Calculated properties

| compound | symmetry | case | theory | remark | result |
|---|---|---|---|---|---|
| an O vacancy near the interface of amorphous Al2O3 on amorphous InGaZnO4 | - | 0.2 Å into the amorphous InGaZnO4 from interface 1 | HISS | one site in one model; one charge is only metastable; the glass itself may hold the carrier; a lower structure may be missing; the same calculation in HSE06 missed its lab check | thermodynamic transition level ε(+2/+1) relative to the valence band maximum of amorphous InGaZnO4 3.95 eV |
| P63mc 4H-SiC with 2.08% N occupancy of the C sublattice (1.0×10²¹ cm⁻³) | - | periodic array of neutral dopants, site beside 4 Si (quasi-cubic), at the undoped r2SCAN lattice, site symmetry 3m | r²SCAN | the same calculation in HSE06 missed its lab check; another form is close in energy, and other methods may prefer it | Δm*_opt/m*_opt due to SOC (rigid-band undoped host, same electron count) 0.0 % |
| amorphous SiO2 bearing 4.1 OH per nm², with adsorbed TiI4 | - | non-dissociative adsorption, θ = 0.69 nm⁻² | r²SCAN+rVV10 | this method missed its lab check; one small patch, and a learned potential made the glass; the surface is metastable, as it has a lower form | adsorption energy, defined as E(adsorbate/surface) − E(surface) − E(free adsorbate) -0.81 eV |
| clean Co(0001) | - | surface Co atom (bonded to 9 Co; level with the surface's top heavy atom; one of 16 alike) | RPBE ΔSCF on r²SCAN+rVV10 geometries | its calibration, in a metal, may not carry over; about the mean of a spin-split line | Co 2p3/2 binding energy (referenced to the Fermi level, calibrated to one measured line) 778.14 eV |
| In(CF3)2⁻ + CF3 channel of dissociative attachment to In(CF3)3 in the gas phase | - | - | r²SCAN-D4//ωB97X-D3(BJ) | not checked against measurements | thermochemical threshold at 0 K -0.59 eV |
| LaRe2Si2 | Imma | r2SCAN structure, axes a < b < c | HSE06 + Boltzmann transport with a constant mean free path | the same calculation in r2SCAN missed its lab check; a component's sign depends on the scattering that is assumed; so anisotropic that a polycrystal's value can lie far from the mean | ordinary Hall coefficient R0 at 295 K in a weak field parallel to a (negative for electron-like carriers) -8.84 ×10⁻¹⁰ m³/C; low-field ordinary Hall constant at 295 K for a field applied along the b direction (positive if hole-like) 4.71 ×10⁻¹⁰ m³/C; ordinary Hall resistivity per unit field ρH/B at 295 K for weak B along c (negative for electron-like conduction) -1.27 ×10⁻¹⁰ m³/C; direction-averaged ordinary low-field Hall coefficient RH at 295 K (negative for electrons) -1.80 ×10⁻¹⁰ m³/C |
| gaseous SiMe3(NEtMe) | - | - | PBE0-D3(BJ) | - | d(Si-C), centre to ligand 1.878 angstrom; d(Si-N), centre to ligand 1.733 angstrom; IAO net atomic charge on the central silicon atom 1.28 e; QTAIM charge on the central Si 2.93 e |
| HfO2:Ta,N (P21/c monoclinic) with 3.12% cation-site Ta and 1.56% anion-site N | - | σ = 0, single SQS configuration, Hf31TaO63N | GGA-PBEsol | not checked against measurements | energy relative to the polar o-phase (Pca2_1) -64.7 meV per formula unit |